Computed values

compound & space group & system & theory & remark & result \\
\hline
FeCaSb$_{4}$O$_{12}$ & P$\bar{1}$ & - & r2SCAN+U & - & ρ$_{calc}$ 5.66 g/cm³; E$_{compound}$ − E$_{competing}$ phases 46 meV per atom \\
ordered Ga$_{0.25}$Al$_{0.75}$N & Pmn2$_{1}$ & (210) surface plane & DFT (r2SCAN) & - & surface energy per unit area 2.27 J/m^2 \\
Cu2BeGeS4 & I-42m & - & hybrid DFT (HSE06) & - & theoretical energy band gap 1.53 eV \\
Ti$_{2}$MgSc$_{2}$LiB$_{12}$ & P6mm & - & DFT (r2SCAN) & - & volume 9.2 A^3/atom \\
Cu2SiTe2Se & Cmc21 & - & AMSET without the carriers' screening of phonons (r2SCAN's bands fitted to HSE06's, with spin-orbit coupling) & - & electron mobility at 600 K (AMSET) 63 cm² V⁻¹ s⁻¹; (S²σ)_max (n-type, T = 600 K, AMSET) 20.2 μW/(cm K²); Seebeck coefficient calculated with AMSET at 600 K and an electron concentration of 10¹⁹ cm⁻³ -381 uV/K; zT_max (n-type, 600 K, assumed κ$_{lat}$) 0.91; AMSET-calculated n-type mobility at 600 K along the axis with the second-highest mobility 58 cm² V⁻¹ s⁻¹; Fröhlich scattering rate for electrons in the pristine material at 600 K 30.7 per ps \\
NbBaO$_{2}$N & Pmc2$_{1}$ & - & DFT (r2SCAN) & - & volume 14.4 A^3/atom \\
SiSe$_{2}$O$_{6}$ & P$\bar{3}$ & - & DFT (r2SCAN) & - & bulk modulus B 26 GPa \\
Nb$_{2}$Zr$_{3}$ & R$\bar{3}$m & - & DFT (r2SCAN) & - & bulk modulus B 111 GPa \\
CaCo2O4 & Pnma & - & DFT (r2SCAN) & - & ρ$_{calc}$ 5.66 g/cm³; E$_{compound}$ − E$_{competing}$ phases 33 meV per atom; crystal binding energy relative to isolated atoms 5.16 eV atom⁻¹ \\
HfNiGe & F-43m & - & DFT (r2SCAN) & - & volume 16.4 A^3/atom \\
SnBi$_{2}$AgTlSe$_{2}$S$_{3}$ & P3m1 & - & hybrid DFT (HSE06) & - & theoretical energy band gap 0.46 eV \\
Al$_{3}$Mo$_{4}$Ge$_{5}$ & Pm & - & DFT (r2SCAN) & the magnetic order is undecided & highest magnetic moment on any atom 0.23 μ_B; μ$_{0M}$ 0.00 T; abs((N_↑ − N_↓)/(N_↑ + N_↓)) at E$_{F}$ 0.00 %; FM stabilisation energy against the most favourable competing order -1 meV per magnetic atom \\
MgTc(BO3)2 & R-3 & - & r2SCANh & - & volume 9.3 A^3/atom \\
BeSiO$_{3}$ & R$\bar{3}$c & temperature: 300, grain: 20 & Boltzmann equation in r2SCAN & - & r2SCAN BTE lattice thermal conductivity at 300 K, averaged over x, y and z 13.79 W m⁻¹ K⁻¹; lattice contribution to the thermal conductivity along the least conducting axis at 300 K, calculated by solving the BTE with the r²SCAN functional 13.31 W m⁻¹ K⁻¹; ratio of largest to smallest principal lattice thermal conductivity at 300 K from the phonon Boltzmann equation at the r²SCAN level 1.11; average relative linewidth ⟨Γ/ω⟩ at 300 K from the r2SCAN phonon Boltzmann equation 5.64 %; relative coherence contribution to the lattice thermal conductivity at 300 K (BTE, r2SCAN) 7.76 %; average lattice thermal conductivity at 300 K for a grain size of 20 nm (r2SCAN) 8.1 W m⁻¹ K⁻¹ \\
Mn$_{2}$NiHgO$_{6}$ & C2/m & - & r2SCAN+U & the magnetic order is undecided & highest magnetic moment on any atom 2.63 μ_B; μ$_{0M}$ 0.36 T; FM stabilisation energy against the most favourable competing order -21 meV per magnetic atom \\
Ca$_{2}$Na$_{2}$N & R$\bar{3}$m & - & r2SCAN+rVV10 & - & shear modulus 10 GPa; Young's modulus E 25 GPa \\
SnIn$_{2}$Se$_{3}$ & P3m1 & - & hybrid DFT (HSE06) & - & theoretical lowest direct bandgap 0.81 eV; theoretical E$_{g}$ (with SOC) 0.76 eV \\
Ga$_{18}$CdP$_{18}$S & R3 & - & r2SCANh & - & E$_{f}$ -0.54 eV atom⁻¹ \\
AuO2 & Pnnm & - & DFT (r2SCAN) & - & E$_{f}$ 0.19 eV atom⁻¹ \\
MgCu$_{5}$Ge$_{2}$O$_{8}$ & C2/m & - & DFT (r2SCAN) & the magnetic order is undecided & net magnetic moment μ 0.06 μB per atom \\
AgTl$_{2}$ICl$_{2}$ & Cmmm & - & DFT (r2SCAN) & - & net magnetic moment μ 0.00 μB per atom \\
BF$_{12}$SOClC$_{2}$ & P1 & (111) surface plane & r2SCAN+D4 & - & surface energy per unit area 0.06 J/m^2 \\
MnCrVO6 & P42nm & - & r2SCAN+U & - & theoretical energy band gap 0.47 eV \\
Ti$_{6}$NiSr$_{18}$Ge$_{2}$O$_{36}$ & Fmmm & - & r2SCAN, of the electrons alone, at long wavelengths & - & real part of the refractive index 2.141; double refraction 0.078 \\